First-principles data

According to DFT-PBEsol, tetragonal AgCMn6NZn in P4/mmm (2/2 SL) has an electronic density of states near the Fermi level (within about 0.4 eV) of 0.880 states/eV per atom, a spin polarization around the Fermi energy of -9.68 % and a largest on-site spin moment of 3.138 μ_B.